orthorhombic AlGa5N6 (Pmm2) | r2SCAN+D4 | computed width of the largest electronic gap close to EF 2.552 eV | computed electronic gap between occupied and empty levels 2.552 eV
monoclinic S3Sc2 (C2/c), Te at the S position (TeS) (site 1 of 2), sublattice concentration 1/30 | r2SCAN+rVV10 | computed width of the largest electronic gap close to EF 0.913 eV | computed electronic gap between occupied and empty levels 0.913 eV [experimental value: undoped S3Sc2 (Fddd): band gap = 2.8 eV]
tetragonal Cl2KTl (P4/mmm), neutral Tl vacancy defect (VTl), 32 atoms per supercell | HSE06 | computed width of the largest electronic gap close to EF 3.318 eV | computed electronic gap between occupied and empty levels 0.000 eV
trigonal MgS3Zn2 (P31m), neutral S vacancy defect (VS) (next to 2 Mg and 2 Zn), 36 atoms per supercell | AM05 | computed width of the largest electronic gap close to EF 2.362 eV | computed electronic gap between occupied and empty levels 2.362 eV